Computed values

- amorphous In-Ga-Zn-O (In:Ga:Zn = 1:3:2), In atom (bonded to 4 O and 1 H; to 5 O without the defect; 1.99 Å from the defect) at an O vacancy holding one H (charge +1; as H on metal; the missing O was bonded to 2 In, 1 Ga and 1 Zn; nearest metals In at 2.1 Å, In at 2.2 Å, Ga at 2.2 Å, Zn at 2.6 Å and Zn at 3.6 Å): HSE06 on r2SCAN geometries (remark: such values missed their lab check, which had only other elements; a learned potential made the glass) quadrupole coupling C_Q of ¹¹⁵In -137 MHz
- CF4 adsorbed on Si0.5Ge0.5(100), with OH on each dimer's Si and H on its Ge, on alternate sides of the row, coverage 0.82 per nm², intact: r2SCAN+rVV10 (remark: one random arrangement of the alloy) deformation energy of the surface 0.01 eV, deformation energy of the adsorbate 0.01 eV, interaction energy of the deformed adsorbate and surface -0.27 eV, nonlocal dispersion term of the adsorption energy -0.17 eV, zero-point energy change on adsorption 0.02 eV, highest harmonic wavenumber of the adsorbate 1250 cm-1
- SiC (4H polytype, (0001) surface, one OH bound to each top Si), reaction Mo(CO)6 → Mo(CO)5* + CO, 0.98 nm² cell: optB88-vdW//r2SCAN+rVV10 (remark: not checked against measurements; on the hexagonally stacked one of this polytype's two terraces) reaction energy (from the separated reactants to the adsorbed products) 0.38 eV, reaction energy (from the separated reactants to the separated products) 0.60 eV, desorption energy of the gaseous product 0.21 eV
- one W atom on free-standing pristine monolayer 1H-MoS2, at 6% biaxial tension: rev-vdW-DF2 on r2SCAN+rVV10 geometries (remark: not checked against measurements; assumes that the spin changes freely) barrier to pass through the sheet from where it lands 2.36 eV
- α-GaN, molybdenum substitutional on gallium (Mo_Ga), charge +3, no free-carrier scattering, 1e20 defects/cm³: HSE06 (partly with r2SCAN force constants) + T-matrix and Boltzmann transport (remark: the same calculation in r2SCAN missed its lab check on dopants that give free carriers; the defect's scattering is probably a little low; from a small supercell, whose images affect the defect strongly) mean phonon-defect scattering rate (1 THz) 0.071 ns⁻¹, mean phonon-defect scattering rate (1.5 THz) 0.38 ns⁻¹, mean phonon-defect scattering rate (2 THz) 1.3 ns⁻¹, mean phonon-defect scattering rate (3 THz) 8.2 ns⁻¹, mean phonon-defect scattering rate (4 THz) 42 ns⁻¹, mean phonon-defect scattering rate (6 THz) 91 ns⁻¹
- InGaZnO4 quenched into the amorphous state at 270 K ps⁻¹, O atom (bonded to 2 In and 2 Ga; to 1 In and 2 Ga without the defect; 3.32 Å from the defect) at interstitial H (charge -1; as a hydroxyl; nearest metals Ga at 2.6 Å, Zn at 2.6 Å, Ga at 2.7 Å, Zn at 2.7 Å and In at 3.0 Å): r²SCAN (remark: not checked against measurements; a learned potential made the glass; it may ionize in a larger cell; metals trap two of the electrons, and in HSE06 such forms are almost never as stable as charge +1; includes a lasting rearrangement of the glass; without the cell's charged background, about 0.2 eV higher per unit of positive charge; with the core hole its sign may differ) initial-state O 1s binding-energy shift (relative to its element's mean in the defect-free film) -0.04 eV, initial-state O 1s binding-energy shift (relative to the same atom without the defect) -0.72 eV
- YNiP (P63/mmc), r2SCAN structure: HSE06 + Boltzmann transport with a constant mean free path (remark: not checked against measurements) transverse orbital magnetoresistance Δρ/ρ (averaged over three axes, with field times mean free path at 100 T nm) 0.69 %, transverse orbital magnetoresistance Δρ/ρ (averaged over three axes, with field times mean free path at 1000 T nm) 20 %, longitudinal orbital magnetoresistance Δρ/ρ (averaged over three axes, with field times mean free path at 100 T nm) 0.13 %, longitudinal orbital magnetoresistance Δρ/ρ (averaged over three axes, with field times mean free path at 1000 T nm) 4.2 %
- reaction Al(dmap)I2* → AlI2* + dmap* on Al/Ni-terminated NiAl(110), dmap: 1-dimethylamino-2-propoxide: harmonic transition-state theory on rev-vdW-DF2 (remark: this method missed its lab check on barriers; a bond is so stretched that an adsorbate may be little more than its pieces; the barrier may be far too high, as the path may not begin at the reactant's lowest pose; DFT didn't follow the whole path) log10 of the forward rate constant in s⁻¹ (200 °C) 2.7, log10 of the forward rate constant in s⁻¹ (300 °C) 4.6, log10 of the forward rate constant in s⁻¹ (400 °C) 5.9
- TiB2 (P6/mmm), Cu migration by the vacancy mechanism, on Ti's site, paired with a vacancy of Ti: r²SCAN Bader charge of Cu (at the transition state) 0.29 e, magnetic moment of Cu (at the transition state) 0.0 μB, relaxation volume (at the transition state) 4.6 Å³, shortest Cu-B distance (at the transition state) 2.12 Å, shortest Cu-Ti distance (at the transition state) 2.57 Å
- pristine Co(0001), ordered monolayer of the phosphonic acid C2H7O3P (R-PO(OH)2 → RPO3H* + ½ H2, R = ethyl), 3.17 molecules per nm², 1 per cell: optB88-vdW on rev-vdW-DF2 geometries (remark: this kind of calculation missed its lab check; such changes were mostly too negative; noisy by about 0.05 eV) change in work function on coating -1.50 eV
- rutile-type TiO2, (110) film clamped to the lattice of RuO2, space group Cmm2, the ideal rutile cell's axes a ≤ b: LDA (remark: not checked against measurements; undoped rutile TiO2 comes out much too soft) mean polar displacement of Ti along a 0.000 Å, mean polar displacement of Ti along b 0.000 Å, mean polar displacement of Ti along c 0.140 Å
- Sb on In's site beside a vacancy of Se in free-standing monolayer InSe: dielectric-dependent range-separated hybrid r2SCAN (remark: such values missed their lab check) transition level above valence band (+2/+1) 0.77 eV, transition level below conduction band (+2/+1) 2.41 eV, transition level relative to the vacuum level (+2/+1) -6.18 eV, transition level above valence band (+1/0) 1.12 eV, transition level below conduction band (+1/0) 2.06 eV, transition level relative to the vacuum level (+1/0) -5.83 eV